HSE06 ΔSCF on r2SCAN+rVV10 geometries run on hydroxyl-covered (0001) face of alpha-Al2O3 bearing 15.3 bridged OH groups per square nanometre, C atom (in C5HF6O2, which has no bond to the surface; bonded to H and 2 C) of reacted hexafluoroacetylacetone (enol) (split into C5HF6O2 (with no bond to the surface) and H (on O)), θ = 0.73 nm⁻² (remark: its lab check passed, but had no case like this; other products may be lower) finished: EB(C 1s) (adsorbate-free surface E_vac = 0, calibrated to one experimental line) = 288.94 eV
r2SCAN ΔSCF on r2SCAN+rVV10 geometries run on OH-terminated amorphous SiO2 (4.1 OH nm⁻²), C atom (in a molecule with no bond to the surface; bonded to H, O and C) of intact adsorbed benzaldehyde, θ = 0.69 nm⁻² (remark: its lab check passed, but had no case like this; one small patch, and a learned potential made the glass; the surface is metastable, as it has a lower form; at best metastable, as a reacted form is lower) finished: EB(C 1s) (adsorbate-free surface E_vac = 0, calibrated to one experimental line) = 293.22 eV
PBEsol ΔSCF on r2SCAN+rVV10 geometries run on O(2×1)/Mo(110) with threefold-hollow adsorption at θ_O = 0.5, C atom (bonded to 2 O, and to 2 Mo of the surface) of intact adsorbed CO2, θ = 0.89 nm⁻² finished: C 1s binding energy (referenced to the Fermi level, calibrated to one measured line) = 286.19 eV
RPBE ΔSCF on r2SCAN+rVV10 geometries run on bare NiSi(010), in the setting Pnma, whose b is the shortest axis, C atom (bonded to 3 H and C; one of 3 alike) of intact adsorbed GaEt3, coverage 0.89 per nm² (remark: its lab check passed, but had no case like this; the thin slab distorts; the surface is metastable, as it has a lower form; partly dissociated, with a bond stretched by over 18%; at best metastable, as a reacted form is lower) finished: C 1s binding energy (referenced to the Fermi level, calibrated to one measured line) = 284.16 eV
RPBE ΔSCF on r2SCAN+rVV10 geometries run on gaseous (N,N'-diisopropylacetamidinato)copper dimer ([Cu(iPr-amd)]2), C atom (bonded to H, N and 2 C; one of 4 alike), gas phase, single molecule (remark: its lab check passed, but lacked some of these elements) finished: C 1s core-electron binding energy (CEBE) relative to vacuum after calibration to a single measured line = 290.71 eV, C 1s core-level shift with respect to C bound to 4 H atoms in gaseous CH4 = -0.13 eV
RPBE ΔSCF on r2SCAN+rVV10 geometries run on Si-terminated bare CoSi2(111) surface (outermost trilayer Si-Co-Si), C atom (in CHO; bonded to H and O, and to Co of the surface) of reacted HCOOH (split into OH (on Si) and CHO (on Co and Si)), θ = 0.91 nm⁻² (remark: its lab check passed, but had no case like this; other products may be lower) finished: C 1s binding energy (referenced to the Fermi level, calibrated to one measured line) = 284.81 eV
PBEsol ΔSCF on r2SCAN+rVV10 geometries run on bare monoclinic HfO2(-111), C atom (in C6H18HfN3; bonded to 3 H and N; one of 6 alike) of the adsorbed product of the step Hf(NMe2)4 → Hf(NMe2)3* + NMe2*, coverage 0.76 per nm² (remark: its lab check passed, but had no case like this; the product may have lower forms) finished: EB(C 1s) (adsorbate-free surface E_vac = 0, calibrated to one experimental line) = 290.97 eV
HSE06 ΔSCF on r2SCAN+rVV10 geometries run on gaseous aniline, C atom (bonded to H and 2 C; C-C 1.39 Å; the higher in binding energy of 2 such; one of 2 alike), gas phase, single molecule finished: C 1s core-electron binding energy (CEBE) relative to vacuum after calibration to a single measured line = 290.15 eV, C 1s core-level shift with respect to C bound to 4 H atoms in gaseous CH4 = -0.69 eV
r2SCAN ΔSCF on r2SCAN+rVV10 geometries run on gaseous 1-ethylcyclopentadiene (EtCpH), C atom (bonded to 3 H and C), gas phase, single molecule finished: C 1s core-electron binding energy (CEBE) relative to vacuum after calibration to a single measured line = 290.50 eV, C 1s core-level shift with respect to C bound to 4 H atoms in gaseous CH4 = -0.34 eV, C 1s initial-state shift vs. C bound to 4 H in CH4(g) = 0.28 eV, final-state component ΔE_final of the C 1s shift from C bonded to 4 H in CH4 gas = -0.62 eV
r2SCAN ΔSCF on r2SCAN+rVV10 geometries run on (2×2) phase of fcc-site O on Ir(111) at 1/4 ML coverage, C atom (in C10H28N5Ta; bonded to N, and to 3 Ir of the surface) of reacted Ta(NMe2)5 (split into C10H28N5Ta (on Ir and O) and 2 × H (on Ir)), θ = 0.98 nm⁻² (remark: its lab check passed, but had no case like this; other products may be lower) finished: C 1s binding energy (referenced to the Fermi level, calibrated to one measured line) = 284.70 eV
PBEsol ΔSCF on r2SCAN+rVV10 geometries run on Si(100)-(2×1), with one Cl on each dimer atom, C atom (in C7H6O; bonded to 3 C) of reacted benzaldehyde (inserted into a surface Si-Si bond), coverage 0.85 per nm² (remark: its lab check passed, but had no case like this; other products may be lower) finished: EB(C 1s) (adsorbate-free surface E_vac = 0, calibrated to one experimental line) = 289.70 eV
r2SCAN ΔSCF on r2SCAN+rVV10 geometries run on clean, distorted cubic TaN(100) surface, C atom (in C3H9Si; bonded to 3 H and Si; C-Si 1.89 Å; one of 2 alike) of reacted SiMe3(NHSiMe3) (split into C3H10NSi (on Ta) and C3H9Si (on Ta)), θ = 0.65 nm⁻² (remark: its lab check passed, but had no case like this; the thin slab distorts; the surface is metastable, as it has a lower form; the slab is probably too thin, so it may be 0.4 eV off; other products may be lower) finished: C 1s binding energy (referenced to the Fermi level, calibrated to one measured line) = 284.45 eV
HSE06 ΔSCF on r2SCAN+rVV10 geometries run on gaseous diethylselenium (SeEt2), C atom (bonded to 3 H and C; one of 2 alike), gas phase, single molecule (remark: its lab check passed, but lacked some of these elements) finished: C 1s core-electron binding energy (CEBE) relative to vacuum after calibration to a single measured line = 290.67 eV, C 1s core-level shift with respect to C bound to 4 H atoms in gaseous CH4 = -0.17 eV
HSE06 ΔSCF on r2SCAN+rVV10 geometries run on gaseous tris(diethylamido)aluminium (Al(NEt2)3), C atom (bonded to 3 H and C; one of 6 alike), gas phase, single molecule (remark: its lab check passed, but lacked some of these elements) finished: C 1s core-electron binding energy (CEBE) relative to vacuum after calibration to a single measured line = 290.11 eV, C 1s core-level shift with respect to C bound to 4 H atoms in gaseous CH4 = -0.73 eV
PBEsol ΔSCF on r2SCAN+rVV10 geometries run on clean W(110) surface, C atom (in C5O5W; bonded to O and W, and to 3 W of the surface; C-O 1.29 Å, C-W 2.12 Å, C-surface W 2.22 to 2.43 Å) of reacted W(CO)6 (split into C5O5W (on W) and CO (on W)), θ = 0.88 nm⁻² (remark: its lab check passed, but had no case like this; other products may be lower) finished: C 1s binding energy (referenced to the Fermi level, calibrated to one measured line) = 285.02 eV
r2SCAN ΔSCF on r2SCAN+rVV10 geometries run on a-Si3N4 with 4.3 NH2/nm² and 4.3 NH/nm², C atom (in C4H8O; bonded to 2 H and 2 C; one of 2 alike) of reacted butanal (inserted into a surface Si-N bond), θ = 0.86 nm⁻² (remark: its lab check passed, but had no case like this; one small patch, and a learned potential made the glass; the surface is metastable, as it has a lower form; other products may be lower) finished: EB(C 1s) (adsorbate-free surface E_vac = 0, calibrated to one experimental line) = 289.07 eV